[PBE] stishovite (SiO₂), neutral vacant O site, Si-rich environment, 24 atoms per supercell (remark: doubtful: it includes the strain energy of another functional's geometry): formation energy = 2.35 eV
[r2SCAN] SnSe₂, Bi replacing Sn in a sheet, doped with 14.3% bismuth: VBM depth below vacuum = 6.20 eV
[LAK] ordered Mg₀.₅Cd₀.₅AlInS₄ in Imm2 (remark: doubtful: it includes the strain energy of another functional's geometry): E_mix (ref. MgCdIn₄S₈ and MgCdAl₄S₈, both F4̄3m) = 21.99 meV per atom
[PBE+D3(BJ)] Sn3S5Se in P3m1, Cl substituting for S (site 5 of 5), 1 in 20: lattice parameter a = 3.706 angstrom, unit-cell edge length c = 17.60 angstrom, mean distance between the dopant and its 3 nearest neighbours = 2.758 angstrom, change in average atomic volume = 0.433 %
[PBE] W2MoSi6 in Fmmm, (110) surface, 5.9 Å film: average DOS within approximately ±0.2 eV of the Fermi level = 0.548 states/eV per atom
[MACE-MPA-0 (machine-learned potential)] ordered Cd₀.₇₅Zn₀.₂₅S₀.₅Te₀.₅ in Cmm2, Ga replacing Zn, 1 in every 4 substituted: substitutional energy = 0.41 eV
[PBE] ordered In₀.₅Al₀.₂₅Ga₀.₂₅P₀.₇₅As₀.₂₅ in Cm: K_0 = 65 GPa
[HSE06@PBE] (112̄0) A-type Y₂O₃ surface, t_film = 3.6 Å: computed min. direct gap = 4.556 eV; vs experimental value: bulk Y2O3 (Ia-3): band gap = 5.6 eV (approximate value)